First-principles data

CaH4I2O10·4H2O (C2/c)
functional: r2SCAN+rVV10
m_e* (DOS): 0.86 mₑ
effective density of states in the conduction band at room temperature: 2e+19 cm^-3
energy separation to the next conduction band: 0.43 eV
hole effective mass m_p*: 13 mₑ
effective hole mass for density of states calculations: 13 mₑ
valence-band effective DOS at room temperature: 1.2e+21 cm^-3

TlNpS2F (P21/m)
functional: r2SCAN+rVV10
m_e* (DOS): 11 mₑ
effective density of states in the conduction band at room temperature: 9.2e+20 cm^-3
separation between the lowest conduction band and the next one of the same spin: 0.00 eV
separation between E_c↑ and E_c↓: 0.80 eV
hole effective mass m_p*: 3.6 mₑ
effective hole mass for density of states calculations: 5.7 mₑ

Na4HgBi2 (R-3m)
functional: r2SCAN+rVV10
m_e* (DOS): 0.14 mₑ
effective density of states in the conduction band at room temperature: 1.4e+18 cm^-3
energy separation to the next conduction band: 1.75 eV
hole effective mass m_p*: 0.82 mₑ
effective hole mass for density of states calculations: 1.9 mₑ
valence-band effective DOS at room temperature: 6.5e+19 cm^-3

Mn2Ta2O7 (C2/m)
functional: r2SCAN+U
m_e* (DOS): 3.1 mₑ
effective density of states in the conduction band at room temperature: 1.3e+20 cm^-3
separation between the lowest conduction band and the next one of the same spin: 0.07 eV
hole effective mass m_p*: 11 mₑ
effective hole mass for density of states calculations: 16 mₑ
valence-band effective DOS at room temperature: 1.5e+21 cm^-3

Cs2NaAlBr6 (P-3m1)
functional: r2SCAN+rVV10
m_e* (DOS): 0.54 mₑ
effective density of states in the conduction band at room temperature: 1e+19 cm^-3
energy separation to the next conduction band: 1.85 eV
hole effective mass m_p*: 1.9 mₑ
effective hole mass for density of states calculations: 1.9 mₑ
valence-band effective DOS at room temperature: 6.3e+19 cm^-3

Ag3TeI (R3)
functional: r2SCAN+rVV10
m_e* (DOS): 0.35 mₑ
effective density of states in the conduction band at room temperature: 5.2e+18 cm^-3
energy separation to the next conduction band: 0.93 eV
hole effective mass m_p*: 0.90 mₑ
effective hole mass for density of states calculations: 2.0 mₑ
valence-band effective DOS at room temperature: 7.1e+19 cm^-3

UVO5 (Pbcm)
functional: r2SCAN+U
m_e* (DOS): 3.7 mₑ
effective density of states in the conduction band at room temperature: 1.8e+20 cm^-3
separation between the lowest conduction band and the next one of the same spin: 0.00 eV
effective hole mass for density of states calculations: 26 mₑ
valence-band effective DOS at room temperature: 3.4e+21 cm^-3
energy separation to the next valence band of the same spin: 0.00 eV

Ba3H5Cl (Cmcm)
functional: DFT-r2SCAN
m_e* (DOS): 1.8 mₑ
effective density of states in the conduction band at room temperature: 6.2e+19 cm^-3
energy separation to the next conduction band: 0.17 eV
hole effective mass m_p*: 0.92 mₑ
effective hole mass for density of states calculations: 1.2 mₑ
valence-band effective DOS at room temperature: 3.1e+19 cm^-3

Rb2CuPuBr6 (C2/m)
functional: r2SCAN+rVV10
m_e* (DOS): 14 mₑ
effective density of states in the conduction band at room temperature: 1.3e+21 cm^-3
separation between the lowest conduction band and the next one of the same spin: 0.00 eV
hole effective mass m_p*: 19 mₑ
effective hole mass for density of states calculations: 9.9 mₑ
valence-band effective DOS at room temperature: 7.8e+20 cm^-3

RbPbPaS4 (Imma)
functional: r2SCAN+rVV10
m_e* (DOS): 10 mₑ
effective density of states in the conduction band at room temperature: 8.3e+20 cm^-3
energy separation to the next conduction band: 0.00 eV
hole effective mass m_p*: 0.68 mₑ
effective hole mass for density of states calculations: 0.67 mₑ
valence-band effective DOS at room temperature: 1.4e+19 cm^-3

C15H7FO2 (P-1)
functional: r2SCAN+rVV10
m_e* (DOS): 13 mₑ
effective density of states in the conduction band at room temperature: 1.2e+21 cm^-3
energy separation to the next conduction band: 0.15 eV
hole effective mass m_p*: 11 mₑ
effective hole mass for density of states calculations: 8.2 mₑ
valence-band effective DOS at room temperature: 5.8e+20 cm^-3

NaPb2CeTe4 (P2/m)
functional: r2SCAN+rVV10
m_e* (DOS): 4.6 mₑ
effective density of states in the conduction band at room temperature: 2.5e+20 cm^-3
separation between the lowest conduction band and the next one of the same spin: 0.00 eV
separation between E_c↑ and E_c↓: 0.52 eV
effective hole mass for density of states calculations: 18 mₑ
valence-band effective DOS at room temperature: 2e+21 cm^-3

CsFeP2S7 (C2)
functional: r2SCAN+rVV10
m_e* (DOS): 6.1 mₑ
effective density of states in the conduction band at room temperature: 3.8e+20 cm^-3
separation between the lowest conduction band and the next one of the same spin: 0.13 eV
hole effective mass m_p*: 2.9 mₑ
effective hole mass for density of states calculations: 2.5 mₑ
valence-band effective DOS at room temperature: 9.6e+19 cm^-3

Na3Y3ZrS8 (R-3m)
functional: DFT-r2SCAN
m_e* (DOS): 0.83 mₑ
effective density of states in the conduction band at room temperature: 1.9e+19 cm^-3
energy separation to the next conduction band: 0.11 eV
hole effective mass m_p*: 1.0 mₑ
effective hole mass for density of states calculations: 2.5 mₑ
valence-band effective DOS at room temperature: 1e+20 cm^-3

Rb3CdH5 (I4/mcm)
functional: DFT-r2SCAN
m_e* (DOS): 1.6 mₑ
effective density of states in the conduction band at room temperature: 5.3e+19 cm^-3
energy separation to the next conduction band: 0.00 eV
hole effective mass m_p*: 1.4 mₑ
effective hole mass for density of states calculations: 1.3 mₑ
valence-band effective DOS at room temperature: 3.9e+19 cm^-3

C13H3BBr6F2N2S (P-1)
functional: r2SCAN+rVV10
m_e* (DOS): 7.0 mₑ
effective density of states in the conduction band at room temperature: 4.6e+20 cm^-3
energy separation to the next conduction band: 0.09 eV
hole effective mass m_p*: 4.1 mₑ
effective hole mass for density of states calculations: 5.7 mₑ
valence-band effective DOS at room temperature: 3.5e+20 cm^-3